rev-vdW-DF2 predicts that the band of the Hf-O stretch of O bonded to B and Hf (one mode per cell) at the reacting site after the step B-O-H* + HfCl4 → B-O-HfCl3* + HCl (earlier: BCl3 binds at O-H and loses Cl as HCl, then H2O replaces the grafted group's Cl with OH, releasing HCl (twice)) on OH-terminated α-cristobalite SiO2(101) with 4.9 single Si-OH groups per nm² (1.6 nm² surface cell) (remark: not checked against measurements; the product may have lower forms; less sure, as it couples to atoms that were held) has an IR intensity per cell with the field normal to the surface of 79 km/mol.